Computed values

Within r2SCAN+rVV10 on r2SCAN geometries, the recoil ejection of Br from the surface of clean Al(111) + 1.2 Br/nm² (Br recoil perpendicular to and away from the surface, outermost site, 1 Br–Al surface bond, cell area 0.83 nm², 0 K) (remark: the same calculation in r2SCAN missed its lab check on differences between elements' cohesive energies) is found to have a frozen-geometry removal energy E_rem of neutral Br of 3.18 eV. Within HSE06 on r2SCAN geometries, the recoil ejection of HfS from the surface of rearranged form of bare monoclinic HfO2(001), then modified (O replaced by S: 0.9 per nm²) (kick along the outward normal to the group HfS as a whole with ligands that it shared with its neighbours, which has 5 Hf-O and 2 S-Hf bonds to the surface and whose Hf lies 0.88 Å below the highest atom, 1.06 nm² cell at 0 K) (remark: not checked against measurements) is found to have an unrelaxed removal energy of neutral HfS (all atoms fixed) of 23.25 eV.